Computed values

Calculations on SrLa₂SnO₆ in R3̄, No. 148 with WC yield a bulk elastic modulus of 96 GPa.